Computed values

- Ag4Au4Ge [I4/mmm]: HISS computed band gap 0.00 eV
- RhScBr6 [C2], on the lattice of RhAlBr6: r2SCAN computed band gap 1.87 eV
- CaTaO3 [P4/mbm]: LDA computed band gap 0.00 eV
- Cu4Hg2SiGeS8 [Pm], +1% uniaxial strain along [100], other dimensions held: WC computed band gap 0.49 eV
- InAlPAs [P3m1]: M06-2X computed band gap 3.89 eV
- AgInGeS4 [I-4]: r2SCAN computed band gap 2.00 eV
- Ba3La [P-6m2]: HISS computed band gap 0.00 eV
- Ge2MnSe4 [R-3m]: PBEsol+DMFT computed band gap 0.00 eV
- CdAlSbSe [R3m]: AM05 computed band gap 0.55 eV
- HfTaNbRu3 [P4mm]: r²SCAN+rVV10 computed band gap 0.00 eV
- α-zinc pyrovanadate [C2/c]: HSE06 computed band gap 4.04 eV
- LiRuBi2O6 [R3]: LDA (remark: not the ground state) computed band gap 0.00 eV
- Hg3MgSe4 [R3m]: vdW-DF3-opt1 computed band gap 0.00 eV
- Hg2MgSeTe2 [Imm2], at 3 GPa: r2SCAN computed band gap 0.47 eV
- Pd4Te7Se [P3m1]: PBEsol computed band gap 0.00 eV
- TiAu3 [I4/mmm]: PBEsol+SOC computed band gap 0.00 eV
- tantalum pentoxide (Ta2O5) [Pmmn]: optPBE-vdW computed band gap 2.20 eV [experiment: Ta2O5 (phase not stated): band gap 4.2 eV (300 K)]
- AuAs [P-3m1], on the lattice of PtAs: HSE06 computed band gap 0.00 eV
- CaLaAlGaSi2 [C2/m]: HSE06 computed band gap 0.00 eV
- Nb4Ti2Mo3 [P-3m1]: LDA computed band gap 0.00 eV
- Au6AgPd [Cmmm]: HSE06 computed band gap 0.00 eV
- Cs2ScAlTe4 [C2]: rSCAN computed band gap 2.26 eV
- scheelite lutetium niobate [I4_1/a], +1% biaxial strain in the (001) plane: HSE06 computed band gap 5.31 eV
- Li2Ta2SeS3 [P3m1], +0.75% uniaxial strain along [1-100]: HSE06 computed band gap 1.09 eV